First-principles data

MACE-MPA-0 (machine-learned potential) predicts that InAl3N3As (R3m) (+0.75% biaxial strain in the (0001) plane) has a strain energy per atom of 1.092 meV/atom and an average of the two in-plane principal stresses (tension taken as positive) of 1.615 GPa.